When cubic MgRhCuSn (space group F-43m, #216) is calculated with r2SCAN+rVV10, for the best-conducting or the mean polarisation, the lowest plasmon energy for the most conductive or the average polarisation is 16.66 eV.

When SmThN2Br (space group Cmcm) is calculated with r2SCAN meta-GGA, the heat of formation is -1.9 eV per atom.

When monoclinic Ca3YBC5 (space group Pm, #6) is calculated with r2SCAN meta-GGA, the ħω_ph at 90% of cumulative ionic screening is 71 meV.

We ran r2SCAN+D4 on orthorhombic bromine azide (space group Pmc21, #26) and found that its calculated band gap is 2.0 eV.

We ran r2SCAN with spin-orbit coupling on Ba2PdO2Cl2 (space group I4/mmm) and found that its E_inv (r2SCAN, negative for inverted bands) is 0.18 eV.

When orthorhombic CsCl3 (space group Pnma, #62) is calculated with r2SCAN+rVV10, the modulus of rigidity is 4.3 GPa and the E is 11.7 GPa.

When tetragonal ScTiSi (space group P4/nmm, #129) (wavelength: 633, thickness: 10) is calculated with DFT (PBEsol), the lowest principal plasma energy is 1.81 eV, the optical reflectivity at a wavelength of 633 nm is 56 %, the plasmonic quality factor −ε_1/ε_2 at 633 nm is 0.00, the CIELAB lightness is 79, the red–green coordinate a* is 3 and the yellowness (b*) is 1.

When rhombohedral CsAuZn2 (space group R-3m, #166) is calculated with DFT-LDA, the heat of formation is -0.2 eV per atom.